Simulation summary

Compound & Space group & Case & Theory & Result \\
\hline
tetragonal ordered Hg₀.₅Zn₀.₅SnSb₂ & No. 82 & +4.5% shear strain between [110] and [001] & LDA & E(ε) − E(0) 5.732 meV atom⁻¹; tangential stress 1.286 GPa \\
AlRhF6 & R-3 & -1.5% uniaxial strain along [1-100] & GGA-PBEsol & E(ε) − E(0) 0.525 meV atom⁻¹; stress along the uniaxial loading direction (positive for tension) -1.002 GPa \\